Simulation summary

When Ba3 Fe2 Ge1 O9 (P-3m1) is calculated with SevenNet-l3i5 (machine-learned potential), the volume is 13.2 Å³ per atom.
When Co1 Cu2 Ga1 Sc4 (R-3m) (-1.2% (10-10) biaxial strain) is calculated with GGA-PBEsol, the volume is 16.2 Å³ per atom.